* hexagonal molybdenum(IV) sulfide (space group No. 194), 2H phase, sheared along [1-100] on (0001), remaining stresses zero: r2SCAN+rVV10 distance between the Mo-S neighbours that the load stretches most (at 5.2% shear strain) 2.405 Å, distance between the Mo-S neighbours that the load stretches most (at 5.7% shear strain) 2.405 Å, distance between the Mo-S neighbours that the load stretches most (at 6.1% shear strain) 2.405 Å, distance between the Mo-S neighbours that the load stretches most (at 7% shear strain) 2.405 Å